TASK run on ordinary C–C bond carrying an added Cl atom near the interface of SiO2 on the polar surfaces of 4H-SiC (model 4), interface 1 (SiO2 on the silicon face, (0001), of 4H-SiC), 1.1 Å into the 4H-SiC (remark: one site in one model; shallow levels aren't counted; the passivant doesn't stay bonded at the defect; the defect moves or rebonds away from this site; its depth differs with its charge) finished: stable charge with the Fermi level at the VBM of 4H-SiC = 1 e, stable charge with the Fermi level at the CBM of 4H-SiC = -1 e